Simulation summary

[ωB97X-D3(BJ)] gaseous HfCpCl2⁻, singlet, anion of: dichloro(cyclopentadienyl)hafnium (remark: a ground state's spin is unsure): largest Cl–Hf–Cp(centroid) angle = 128 deg
[ωB97X-D3(BJ)] gaseous HfCpCl3⁺, doublet, cation of: trichloro(cyclopentadienyl)hafnium: largest Cl–Hf–Cp(centroid) angle = 113 deg